Calculated properties

Ca2GeO4 in Fddd
functional: PBEsol0
bulk modulus B: 105 GPa

I in P2/c, neutral iodine self-interstitial (I_i), 32-site supercell
functional: PBEsol+D3
remark: doubtful
total magnetic moment per cell: 0.489 μB
largest atomic spin magnetic moment: 0.035 μB

spinel ZnGa2O4 in Fd-3m, Re substituting for Ga, 25% Re
functional: DFT (LDA)
remark: doubtful: the moment doesn't fit the electron count, so bands are partly filled on this k-mesh
total magnetic moment per cell: 2.139 μB
largest atomic spin magnetic moment: 1.399 μB

WTi3O8 in P2
functional: hybrid DFT (HSE06)
magnetic moment: 0.17 μB per atom

Bi2RhMg6(10-10) surface in P-62m, film thickness 21.1 Å
functional: DFT (r2SCAN)
vacuum work function: 3.72 eV

Ag2SiSeTe2 in Cm, substitutional gallium on the silicon site (Ga_Si), site fraction 1/6
functional: DFT (r2SCAN)
cell parameter a: 7.530 Å
unit-cell parameter b: 13.05 Å
c-axis length: 6.958 Å
mean dopant-site bond length (CN = 4): 2.543 Å
relative variation of the volume per atom: 0.212 %

Mo5NbTa2(100) surface in I4/mmm, film thickness 11.2 Å
functional: SG4
D(E) averaged from about 0.2 eV below to about 0.2 eV above EF: 0.746 states/eV per atom

Cs5HBr4 in Fmmm
functional: DFT (r2SCAN)
theoretical widest gap in the density of states around EF: 3.193 eV
theoretical energy gap between occupied and unoccupied states: 3.193 eV

Mg2CdHgSe4 in P3m1
functional: hybrid DFT (HSE06)
cell parameter a: 4.298 Å
c-axis length: 13.91 Å
density ρ: 5.055 g cm⁻³
mean nearest-neighbour distance: 2.612 Å
minimum interatomic distance: 2.583 Å

FeCaSbO5 in C2/c, neutral calcium vacancy (V_Ca), 32-site supercell, all Δμ = 0 relative to the elemental phases
functional: DFT (r2SCAN)
formation energy: 9.21 eV

Co2NiAl in I-4m2, (100) surface, 9.1 Å film
functional: DFT (LDA)
D(E) averaged from about 0.2 eV below to about 0.2 eV above EF: 1.166 states/eV per atom
electron spin polarization in an energy window around EF: -54.60 %
largest atomic spin magnetic moment: 1.641 μB

Hf2IrPd, (001) film, about 9 Å thick (on the ordered crystal's own axes), with Co for the outermost Ir
functional: DFT (PBEsol)
D(E) averaged from about 0.2 eV below to about 0.2 eV above EF: 0.751 states/eV per atom

SnGeSSe in P2_1/m, nanosheet, 1-layer
functional: rev-vdW-DF2
IP: 4.95 eV

SnPb5S4Se2(10-10) surface in P-3m1, film thickness 7.3 Å
functional: DFT (PBEsol)
electron affinity (EA): 4.15 eV

Sc4C2SbTe in P-6m2, (11-20) surface, 6.9 Å film
functional: r2SCAN+SOC
electron affinity (EA): 3.42 eV

NbK2Br2I4 in C2/m
functional: PET-OMAD-S (machine-learned potential)
formation enthalpy: -1.16 eV per atom

NaTl2CrCl6 in P-3m1
functional: r2SCAN+rVV10
largest atomic spin magnetic moment: 2.808 μB

NiPt2Ag2Fe5 in Pmm2
functional: hybrid DFT (HSE06)
theoretical Eg: 0.00 eV

ZrHfCN(100) surface in I-4m2, film thickness 11.5 Å
functional: DFT (r2SCAN)
remark: doubtful
vacuum work function: 2.73 eV

GaIn7Se8 in Cm, nanosheet, number of layers: 2
functional: N12
mh* (harmonic average over directions): 2.577 m_0

Ti2V2C3N in R-3m
functional: DFT (PBEsol)
cell volume per atom: 9.1 Å³ per atom

WTi5Ge2Si2 in Cmmm
functional: HISS
theoretical Eg: 0.00 eV

Ni2ZnAl2 in P-3m1, (0001) surface, 9.7 Å film
functional: DFT (LDA)
remark: doubtful: it includes the strain energy of another functional's geometry
surface energy: 1.84 J m⁻²

Al4InP5(100) surface in I-4, film thickness 17.5 Å
functional: hybrid DFT (HSE06)
electron affinity (EA): 4.09 eV

Mo3TiS7Se in Pm, neutral sulfur vacancy (V_S) (site 4 of 7), 24-site supercell
functional: GFN1-xTB (tight binding)
remark: doubtful: it relaxed to a cell whose proportions differ from the given one's by over 8%
D(E) averaged from about 0.4 eV below to about 0.4 eV above EF: 0.516 states/eV per atom

Pd8Cr(110) surface in I4/mmm, film thickness 11.6 Å
functional: HSE03
remark: not the ground state
vacuum work function: 4.99 eV

Al2GaMg2(001) surface in P2/m, film thickness 13.8 Å
functional: DFT (r2SCAN)
mean nearest-neighbour distance: 2.806 Å
geometric slab thickness excluding atomic radii: 12.47 Å
minimum interatomic distance: 2.681 Å

SrO3 in Aea2
functional: DFT (LDA)
theoretical Eg: 2.27 eV

Fe3Ta2La(110) surface in P4/mmm, film thickness 10.7 Å
functional: BEEF-vdW
theoretical Eg: 0.00 eV

GaNaSi in P6_3/mmc
functional: vdW-DF3-opt2
theoretical minimum direct band gap: 0.571 eV

InLaCa2SeS3 in Pm
functional: r2SCAN0
mixing energy relative to Ca2LaInSe4 and Ca2LaInS4 in the P2/m structure: 0.877 meV per atom

Cs2CuAuI6 in I4/mmm, (100) surface, 4.0 Å film
functional: r2SCAN+D4
electron affinity (EA): 4.95 eV